crystal & symmetry & case & method & result \\
\hline
SrCaRh$_{2}$Zn & Imm2, orthorhombic & - & r²SCAN & formation enthalpy -0.4 eV/atom \\
Al$_{6}$P$_{5}$As & C222, orthorhombic & - & GFN1-xTB (tight binding) & softest optical mode frequency at q = 0 (negative if unstable) 94.05 cm-1 \\
GaCuOS & R-3m & - & GGA-PBEsol & density of states N(E) averaged over approximately E$_{F}$ ± 0.2 eV 0.159 states/eV per atom \\
MgAuZn2Se4 & I-42m & -1.2% biaxial strain in the (001) plane & LDA & density of states N(E) averaged over approximately E$_{F}$ ± 0.2 eV 0.553 states/eV per atom \\
TiSnTe$_{4}$ & P3m1, trigonal & biaxially strained by -1.5% in the (0001) plane & r²SCAN+rVV10 & volume 30 Å3/atom \\
SbRh$_{3}$ & Pm$\bar{3}$m, cubic & biaxially strained by +1.2% in the (001) plane & WC+SOC & density of states N(E) averaged over approximately E$_{F}$ ± 0.2 eV 0.621 states/eV per atom; average Fermi velocity 3.079 10⁵ m/s \\
InSbSSe$_{2}$ & P3m1, trigonal & +3% shear, axes [11$\bar{2}$0] and [1$\bar{1}$00] & PET-OMAD-S+D3(BJ) (machine-learned potential) & ΔE vs. the undeformed cell 1.962 meV atom⁻¹; shearing stress (τ) 0.872 GPa \\
Zr4ZnSn & I422 & - & r²SCAN & formation enthalpy -0.4 eV/atom \\
α-SrSiO3 & C2/c & +1.2% biaxial strain in the (001) plane & DD-r²SCANH & calculated lowest direct band-gap energy E$_{dir}$ 8.619 eV \\
CuAgSO4 & I-4 & - & r²SCAN & density 4.783 g cm⁻³; average nearest-neighbor distance 1.708 Å; lattice constant a 5.739 Å; average of the 4 shortest interatomic distances from the Cu site 2.088 Å \\
CaAuZn2Sn & I4mm & - & r²SCAN & softest optical mode frequency at q = 0 (negative if unstable) 44.28 cm-1 \\
GaAlSb$_{2}$ & I$\bar{4}$2d, tetragonal & - & PET-OMAD-S (machine-learned potential) & incompressibility 48 GPa \\